r2SCAN+rVV10 predicts that one Ir atom on free-standing monolayer h-BN with a single B vacancy whose 3 rim atoms are replaced by O (remark: this method missed its lab check) has a binding energy (at its deepest site, against the free atom, positive if bound) of 1.52 eV, an energy relative to the free atom (at the transition state for passing through) of 0.35 eV, an energy relative to bulk Ir (at its deepest site) of 6.07 eV, an energy relative to bulk Ir (at the transition state for passing through) of 7.93 eV, an energy relative to an adatom on the pristine sheet (at its deepest site) of -0.45 eV and an energy relative to an adatom on the pristine sheet (at the transition state for passing through) of 1.41 eV.

r2SCAN+rVV10 predicts that the reaction GeCl4(g) → GeCl3* + Cl* (dissociative adsorption) at two top atoms that surface each other across a trough (bare Si and bare Si) on otherwise H-covered Si(110) (1.25 nm² cell) (remark: this method missed its lab check on barriers) has an activation barrier (from the adsorbed state) of 0.03 eV, a transition-state energy (relative to the separated reactants) of -0.33 eV, a reverse barrier of 2.61 eV and an overall barrier (largest rise from any state to a later one) of 0.03 eV.

r²SCAN gives an O atom (bonded to 1 In, 1 Ga and 2 Zn; 3.82 Å from the defect) at interstitial H (charge -1; as H on metal; nearest metals In at 1.8 Å, Zn at 1.9 Å, In at 2.7 Å, Zn at 2.8 Å and Zn at 3.6 Å) in amorphous In-Ga-Zn oxide (In:Ga:Zn = 5:1:3) (remark: not checked against measurements; a learned potential made the glass; usually not the lowest form at this charge; without the cell's charged background, about 0.2 eV higher per unit of positive charge; with the core hole its sign may differ) an initial-state O 1s binding-energy shift (relative to its element's mean in the defect-free film) of -0.16 eV and an initial-state O 1s binding-energy shift (relative to the same atom without the defect) of -0.07 eV.

optB88-vdW//rev-vdW-DF2 predicts that the reaction Ta(N(CH3)2)5(g) + 3/2 [Al(N(CH3)2)3]2(g) → Al3Ta(s) + 9/2 HN(CH3)2(g) + 19/2 CH3NCH2(g) + 5/2 H2(g) (remark: this method missed its lab check, putting depositions too far uphill) has an electronic reaction energy of 17.27 eV, a reaction free energy with each gas at 1 bar (200 °C) of 5.02 eV, a reaction free energy with each gas at 1 bar (300 °C) of 2.76 eV and a reaction free energy with each gas at 1 bar (400 °C) of 0.51 eV.

HSE06 predicts that polar Pca2₁ Hf0.5Zr0.5O2 with cation-site La and anion-site F fractions of 3.12% and 1.56% respectively (stress-free, one quasi-random Zr16Hf15LaO63F cell, single domain, axis 1 the long one and 3 along the polarization as counted from fluorite) (remark: not checked against measurements) has an elastic constant C11 of 345 GPa, an elastic constant C22 of 402 GPa, an elastic constant C33 of 392 GPa, an elastic constant C23 of 132 GPa, an elastic constant C13 of 100 GPa and an elastic constant C12 of 135 GPa.

ωB97M-V//ωB97X-D3(BJ) predicts that gas-phase bond cleavage in GaFCl2⁻ yielding GaFCl + Cl⁻ (remark: not checked against measurements) has a dissociation energy at 0 K of 2.41 eV.

optB88-vdW//rev-vdW-DF2 predicts that HCHO(ads) → CH2(ads) + O(ads) on Si-terminated NiSi2(111) (remark: not checked against measurements) has a reaction energy (each species adsorbed separately) of 0.09 eV.

ωB97M-V//ωB97X-D3(BJ) gives gaseous Ir(allyl)2⁻ (anion of: bis(allyl)iridium) a ground-state spin multiplicity of 1.